Computed values

| compound | space group | case | theory | remark | defect formation energy [eV] |
|---|---|---|---|---|---|
| alpha-MoSi2 | I4/mmm | neutral Mo vacancy, 27-atom cell, Si-rich | GGA-PBEsol | - | 2.2 |
| ScBiSSeTe | - | neutral Se vacancy (next to 2 Bi and 1 Sc) in a sheet, 20-atom cell, from the pure elements | DFT-LDA | - | 1.8 |
| GeSi2N4 | Pm | neutral Si vacancy (site 1 of 4), 28-atom cell, from the pure elements | GGA-PBEsol | - | 11.8 |
| Si3C | No. 115 | neutral v(Si) defect (next to 2 C), 32-atom supercell, Si-rich conditions | GGA-PBE | - | 0.8 |
| Li2Sb2Se3S | No. 1 | neutral N(i) defect, 32-atom cell, μ_i = μ_i(pure element) | GGA-PBEsol | - | 1.8 |
| B3 aluminium phosphide | - | neutral v(Al) defect, 54-atom supercell, P-rich conditions | GGA-PBE | doubtful: it includes the strain energy of another functional's geometry | 3.6 |
| MgYAuPb | No. 119 | neutral Mg(Pb) defect, -1% biaxial (001) strain, 32-atom supercell, elemental reference states | GGA-PBE | - | 0.0 |
| 4H-elemental silver | - | neutral Ag(i) defect, 36-atom cell, μ_i = μ_i(pure element) | MEAM (force field) | - | 3.7 |
| AlBN2 | No. 8 | neutral O(i) defect, 32-atom cell, μ_i = μ_i(pure element) | SevenNet-l3i5 (machine-learned potential) | doubtful: it includes the strain energy of another functional's geometry | 0.6 |
| rhombohedral nickel(II) selenide | - | neutral v(Se) defect, 30-atom supercell, Se-rich conditions | GGA-PBEsol | - | 2.2 |
| HfTaNb2N4 | P3m1 | neutral Ta-on-Nb antisite (site 1 of 2), 32-atom cell, from the pure elements | r²SCAN+rVV10 | doubtful: it includes the strain energy of another functional's geometry | 0.2 |
| boron nitride (BN) | No. 119 | neutral v(B) defect, biaxially strained by -2% in the (001) plane, supercell of 32 atoms, nitrogen-rich | PET-OMat-S (machine-learned potential) | - | 5.8 |
| Sb2SSeI2 | No. 31 | neutral H(i) defect, 24-atom cell, μ_i = μ_i(pure element) | DFT-LDA | doubtful: it includes the strain energy of another functional's geometry | 0.8 |
| ZrSiO | No. 129 | neutral v(Si) defect, 24-atom cell, μ_i = μ_i(pure element) | GGA-PBEsol | - | 1.0 |
| gamma-lithium metaaluminate | - | neutral v(Al) defect, 32-atom cell, μ_i = μ_i(pure element) | r²SCAN | - | 13.5 |
| GaAl5As6 | Pmm2 | neutral As-on-Al antisite (site 3 of 3), 24-atom cell, from the pure elements | PBE+D3(BJ) | doubtful: it includes the strain energy of another functional's geometry | 2.2 |
| Zr3WTiC5 | No. 160 | neutral W(Zr) defect (site 2 of 3), 30-atom cell, μ_i = μ_i(pure element) | SevenNet-0 (machine-learned potential) | - | 1.6 |
| Ru3Ir5 | No. 38 | neutral Ru(Ir) defect (site 3 of 3), 32-atom supercell, Ir-rich conditions | GGA-PBEsol | - | -0.1 |
| Heusler LiAg2Sn | - | neutral Li(Ag) defect, 32-atom cell, μ_i = μ_i(pure element) | MACE-MPA-0 (machine-learned potential) | - | -0.5 |
| YSi2TaO8 | I-4 | neutral O vacancy (site 2 of 2), 24-atom cell, from the pure elements | AM05 | doubtful: it includes the strain energy of another functional's geometry | 5.5 |
| YScIn2N4 | No. 123 | neutral Y(Sc) defect, 32-atom cell, μ_i = μ_i(pure element) | DFT-LDA | doubtful: it includes the strain energy of another functional's geometry | 0.2 |
| TiMoSi2 | Pmn21 | neutral Mo-on-Ti antisite, 32-atom cell, from the pure elements | r²SCAN | doubtful: it includes the strain energy of another functional's geometry | 1.1 |
| ScSi2TaO8 | No. 119 | neutral v(O) defect (site 1 of 2), 36-atom cell, μ_i = μ_i(pure element) | DFT-LDA | doubtful: it includes the strain energy of another functional's geometry | 6.2 |
| Nb2Mo2Se5Te3 | No. 6 | neutral v(Se) defect (site 5 of 5), 24-atom cell, μ_i = μ_i(pure element) | PET-OMAD-S (machine-learned potential) | doubtful: it includes the strain energy of another functional's geometry | 2.8 |